Computed values

| Crystal | Case | Theory | Remark | Core-level Fe 2p3/2 binding energy (from the vacuum level of the adsorbate-free surface, calibrated to one measured line) [eV] |
|---|---|---|---|---|
| SiO2(101) (α-cristobalite, single SiOH: 4.9 nm⁻²) | Fe atom (in C4FeO4; bonded to 4 C, and to O of the surface) of the adsorbed product of the step Fe(CO)5 → Fe(CO)4* + CO, adsorbate coverage of 0.61 per nm² | HSE06 ΔSCF on r2SCAN+rVV10 geometries | its lab check passed, but had no case like this; its calibration, in a metal, may not carry over; the product may have lower forms; less sure, as electrons probably drifted into a level that the hole pulls down; less sure for a transition metal in a compound | 714.70 |